{"compound": "HMe-amd adsorbed on Si-terminated CoSi2(111)", "system": "HMe-amd: N,N'-dimethylacetamidine", "method": "rev-vdW-DF2", "shortest bond from adsorbate N to surface Si [Å]": 1.91, "longest C-N bond length within the adsorbate [Å]": 1.47, "C-C bond length within the adsorbate [Å]": 1.50}
{"compound": "atomic N adsorbed on amorphous SiO2 with 2.1 OSiMe3 and 2.1 OH per nm²", "system": "0.69 adsorbates per nm²", "method": "r2SCAN+rVV10", "remark": "distant slab atoms move, so it may depend on the cell's size; one small patch, and a learned potential made the glass; the surface is metastable, as it has a lower form; at best metastable, as a reacted form is lower in r2SCAN+rVV10; a bond of the surface opens", "shortest bond from adsorbate N to surface Si [Å]": 1.77, "shortest bond from adsorbate N to surface O [Å]": 1.37, "shortest hydrogen bond (O-H···N, from the surface's H to the acceptor) [Å]": 1.76}
{"compound": "SiH2(NHtBu)2 adsorbed on bare Si(100), with buckled dimers (p(2×2))", "system": "coverage 0.42 per nm², intact", "method": "r2SCAN+rVV10", "remark": "at best metastable, as a reacted form is lower in r2SCAN+rVV10", "shortest bond from adsorbate N to surface Si [Å]": 1.96, "largest change in Si-N bond length on adsorption [Å]": 0.152, "largest change in C-N bond length on adsorption [Å]": 0.081, "largest change in N-H bond length on adsorption [Å]": 0.023}
{"compound": "SiF2N(CH3)2 adsorbed on Co/Si-terminated CoSi(100)", "method": "rev-vdW-DF2", "shortest bond from adsorbate N to surface Si [Å]": 1.98, "shortest bond from adsorbate Si to surface Co [Å]": 2.16, "shortest bond from adsorbate Si to surface Si [Å]": 2.76, "C-N bond length within the adsorbate [Å]": 1.49, "N-Si bond length within the adsorbate [Å]": 1.90, "Si-F bond length within the adsorbate [Å]": 1.62}
{"compound": "atomic N adsorbed on bare C54-TiSi2(001)", "system": "0.64 adsorbates per nm²", "method": "rev-vdW-DF2", "remark": "may include a relaxation of the slab itself; the thin slab distorts; the surface is metastable, as it has a lower form", "shortest bond from adsorbate N to surface Si [Å]": 1.76}
{"compound": "SiCl2N(CH3)2 on Si-terminated TaSi2(10-12)", "method": "rev-vdW-DF2", "shortest bond from adsorbate N to surface Si [Å]": 1.94, "shortest bond from adsorbate Si to surface Ta [Å]": 2.61, "shortest bond from adsorbate Si to surface Si [Å]": 2.67, "C-N bond length within the adsorbate [Å]": 1.49, "N-Si bond length within the adsorbate [Å]": 1.94, "longest Si-Cl bond length within the adsorbate [Å]": 2.11}
{"compound": "N(CH3)2 adsorbate on Ni-terminated δ-Ni2Si(100) (lattice axes b < a < c)", "method": "rev-vdW-DF2", "shortest bond from adsorbate N to surface Si [Å]": 1.84, "shortest bond from adsorbate N to surface Ni [Å]": 2.04, "C-H bond length within the adsorbate [Å]": 1.10, "longest C-N bond length within the adsorbate [Å]": 1.48}
{"compound": "SiCl3N(CH3)2/t-MoSi2(112) (Si-terminated)", "method": "rev-vdW-DF2", "shortest bond from adsorbate N to surface Si [Å]": 2.19, "C-N bond length within the adsorbate [Å]": 1.50, "N-Si bond length within the adsorbate [Å]": 1.79, "longest Si-Cl bond length within the adsorbate [Å]": 2.05}
{"compound": "SiN(C(CH3)(NCH3))(CH3) adsorbed on Si-terminated NiSi2(111)", "method": "rev-vdW-DF2", "shortest bond from adsorbate N to surface Si [Å]": 1.89, "shortest bond from adsorbate Si to surface Ni [Å]": 2.31, "shortest bond from adsorbate Si to surface Si [Å]": 2.34, "longest C-N bond length within the adsorbate [Å]": 1.48, "C-C bond length within the adsorbate [Å]": 1.51, "N-Si bond length within the adsorbate [Å]": 1.82}
{"compound": "atomic N adsorbed on amorphous Si3N4 with 4.3 NH2 and 4.3 NH per nm²", "system": "0.86 adsorbates per nm²", "method": "r2SCAN+rVV10", "remark": "one small patch, and a learned potential made the glass; the surface is metastable, as it has a lower form; a bond of the surface opens", "shortest bond from adsorbate N to surface Si [Å]": 1.76, "shortest bond from adsorbate N to surface N [Å]": 1.35}
{"compound": "CH3NCH2CHN(CH3)CH3 on the Ni/Si-terminated (111) surface of NiSi", "method": "rev-vdW-DF2", "shortest bond from adsorbate N to surface Si [Å]": 1.75, "shortest bond from adsorbate C to surface Si [Å]": 1.98, "longest C-N bond length within the adsorbate [Å]": 1.53, "C-C bond length within the adsorbate [Å]": 1.52}
{"compound": "SiI2N(C(CH3)(NCH3))(CH3) adsorbed on Si-terminated IrSi(011) (axes b < a < c)", "method": "rev-vdW-DF2", "remark": "some starts fell apart, so it may be short-lived", "shortest bond from adsorbate N to surface Si [Å]": 1.87, "shortest bond from adsorbate Si to surface Ir [Å]": 2.27, "shortest bond from adsorbate I to surface Si [Å]": 2.85, "longest C-N bond length within the adsorbate [Å]": 1.47, "C-C bond length within the adsorbate [Å]": 1.50, "N-Si bond length within the adsorbate [Å]": 1.83}
{"compound": "NH2 adsorbed on Ru/Si-terminated CsCl-type RuSi(110)", "method": "rev-vdW-DF2", "shortest bond from adsorbate N to surface Si [Å]": 1.84, "shortest bond from adsorbate N to surface Ru [Å]": 2.27, "N-H bond length within the adsorbate [Å]": 1.02}
{"compound": "CH3NH2/t-WSi2(112) (Si-terminated)", "method": "rev-vdW-DF2", "shortest bond from adsorbate N to surface Si [Å]": 1.99, "C-H bond length within the adsorbate [Å]": 1.10, "C-N bond length within the adsorbate [Å]": 1.49, "N-H bond length within the adsorbate [Å]": 1.03}
{"compound": "SiCl3N(CH3)2 on Si-terminated RhSi(011) in the MnP structure, indexed with b < a < c", "method": "rev-vdW-DF2", "shortest bond from adsorbate N to surface Si [Å]": 2.17, "C-N bond length within the adsorbate [Å]": 1.50, "N-Si bond length within the adsorbate [Å]": 1.80, "longest Si-Cl bond length within the adsorbate [Å]": 2.05}
{"compound": "SiH3N(CH3)2 adsorbed on Si-terminated NbSi2(10-12)", "method": "rev-vdW-DF2", "remark": "some starts fell apart, so it may be short-lived", "shortest bond from adsorbate N to surface Si [Å]": 1.98, "shortest bond from adsorbate Si to surface Si [Å]": 2.56, "shortest bond from adsorbate Si to surface Nb [Å]": 2.64, "shortest bond from adsorbate H to surface Nb [Å]": 1.90, "C-N bond length within the adsorbate [Å]": 1.48, "N-Si bond length within the adsorbate [Å]": 1.90}